[LDA on r2SCAN+rVV10 geometries] P-3m1 hexagonal La2O3 (10-11) film, free-standing, 6 cation layers, 3.9 × 3.9 × 6.1 Å cell setting, 2×1 lateral supercell, uptake of 3 H2O per 55 Å² of each surface (remark: not checked against measurements): energy referenced to the hexagonal bulk (P-3m1) and free H2O at 0 K = -131.1 meV per cation